{"compound": "ZrSi₂", "space_group": "Cmcm", "system": "V_Zr–He complex, He next to 10 Si", "method": "PBEsol on rescaled r2SCAN geometries", "remark": "not checked against measurements", "binding energy of interstitial He to the vacancy (positive if they attract, without zero-point energy) [eV]": 2.22, "binding energy of interstitial He to the vacancy (positive if they attract, with zero-point energy from r2SCAN) [eV]": 2.26}
{"compound": "fluorinated anatase TiO₂(101) carrying 10.3 F/nm²", "system": "reaction TiH2* + F* + SiH4(g) → TiH3* + SiH3F(g) at a top Ti atom (originally bonded to 4 O and 2 F), 1.16 nm² cell", "method": "HSE06-D3(BJ)//r2SCAN+rVV10", "remark": "not checked against measurements; a state may be metastable", "reaction energy of the ligand's uptake [eV]": 1.55}
{"compound": "H transfer from adsorbed Si₂H₆ to the Ni/Si-terminated NiSi(010) surface (unit cell with b < a < c) to give SiH₃SiH₂* and H*", "method": "harmonic transition-state theory on optB88-vdW//rev-vdW-DF2", "remark": "the same calculation in rev-vdW-DF2 missed its lab check on barriers; an adsorbate has partly split; further bonds break past the saddle", "log10 of the forward rate constant in s⁻¹ (200 °C)": 11.1, "log10 of the forward rate constant in s⁻¹ (300 °C)": 11.5, "log10 of the forward rate constant in s⁻¹ (400 °C)": 11.8}
{"compound": "amorphous SiO₂ film on amorphous InGaZnO₄", "system": "O atom (bonded to 3 Si at 1.76 to 1.81 Å; 4.7 Å from the defect's centre; 5.7 Å into the amorphous SiO2 from the other interface) at an O vacancy (charge +2; 3.0 Å into the amorphous SiO2 from the interface) in a stack", "method": "PBEsol ΔSCF on HSE06 geometries", "remark": "atoms' shifts narrowly missed their lab check; one small model of the interface; includes a wider rearrangement of the stack; atoms move off their sites; not converged with the cell's size", "core-level O 1s binding-energy shift (relative to the same atom without the defect) [eV]": 2.87, "initial-state part of the O 1s shift (relative to the same atom without the defect) [eV]": 3.20}
{"compound": "overlayer of C adatoms on the Al/Cu-terminated θ-phase CuAl₂(101) surface", "system": "1.41 nm² cell", "method": "rev-vdW-DF2", "remark": "not checked against measurements; the surface itself rearranges; lies above a mixture of thinner and denser layers in rev-vdW-DF2", "mean formation energy per adsorbate (2.1 per nm², against CH4(g) and H2(g)) [eV]": 2.08, "mean formation energy per adsorbate (4.3 per nm², against CH4(g) and H2(g)) [eV]": 2.03, "mean formation energy per adsorbate (6.4 per nm², against CH4(g) and H2(g)) [eV]": 2.04}
{"compound": "InGaZnO₄", "space_group": "P2/m", "system": "Co_Ga, Ga and Zn ordered in rows, charge -1, spin 3/2, about Cs symmetry, nucleus: O with 2 Zn at 1.94 Å, 1 Co at 2.00 Å and 1 Ga at 2.01 Å, 2.0 Å from the atom with the most spin", "method": "HSE06", "net p spin on the atom (in its PAW sphere) [electrons]": 0.039}
{"compound": "amorphous Ga-Zn oxide (Ga:Zn = 1:2)", "system": "Ga atom (bonded to 6 O; 3.99 Å from the defect) at an O vacancy holding one H (charge +1; as H on metal; the missing O was bonded to 2 Ga and 1 Zn; nearest metals Zn at 1.9 Å, Ga at 2.0 Å, Ga at 2.4 Å, Zn at 3.2 Å and Ga at 3.3 Å)", "method": "HSE06 on r2SCAN geometries", "remark": "such values missed their lab check; a learned potential made the glass", "quadrupole coupling C_Q of ⁷¹Ga [MHz]": -20.2}
{"compound": "zinc-blende GaAs", "space_group": "F4̄3m", "system": "Hᵢ-V_As pair, net spin 1 μB at charge -1 and 0 μB at charge -2", "method": "DD-r2SCAN + one-dimensional multiphonon theory with HSE06 coupling", "remark": "one charge is never the lowest (negative U); the same atoms are lower as another defect; one vibration describes it poorly; from an extrapolated curve; other routes probably dominate; such values missed their lab check badly, and real capture can be far faster", "direct multiphonon capture cross-section at 300 K (hole capture at charge -2) [cm²]": 4.2e-21}
{"compound": "polar o-HfO₂ co-doped on the cation sublattice with Al (6.25%) and Ta (6.25%)", "system": "(001) film at 0% biaxial strain, one quasi-random Hf28Al2Ta2O64 cell, uniform polarization reversal with the polar and spacer layers swapping roles", "method": "LDA", "remark": "not checked against measurements", "switching barrier [meV per formula unit]": 56.0, "energy of the reversed state relative to the start, with the dopants left in place [meV per formula unit]": 8.7, "spontaneous polarization (half the charge switched along c) [μC/cm²]": 52.7}
{"compound": "pristine tungsten (110) substrate", "system": "C atom (bonded to 3 H and C) of intact adsorbed BuSH, coverage 0.88 per nm²", "method": "r2SCAN on r2SCAN+rVV10 geometries", "remark": "at best metastable, as a reacted form is lower", "Bader charge of C (ground state) [e]": 0.03}
{"compound": "GaSb", "space_group": "F-43m", "system": "recoiling Ga atom, bonded to 4 Sb, 144-atom cell at 0 K, kicked about 3° off [-1-1-1], 68° from pointing at a bonded neighbour, on a line that passes 2.3 Å from the Sb atom 4.5 Å ahead, one trajectory after a recoil of 6.31 eV", "method": "RPBE on r2SCAN geometries", "remark": "not checked against measurements", "energy stored in the relaxed damage [eV]": 3.14}
{"compound": "TaSi₂", "space_group": "P6₂22", "system": "freestanding 0.47-nm-diameter nanowire oriented along the [0001] direction, 8 atoms per repeat, as Ta3Si5, 300 K, current along the wire", "method": "PBEsol + non-self-consistent spin-orbit coupling on rescaled r2SCAN geometries", "remark": "not checked against measurements; very sensitive to the Fermi level", "ballistic conductance [G₀]": 1.92, "ballistic conductance per cross-sectional area [×10¹⁵ S/m²]": 0.850, "ratio to the bulk's ballistic conductance per area": 2.52, "ratio to the bulk's conductivity (at the same constant relaxation time)": 1.56}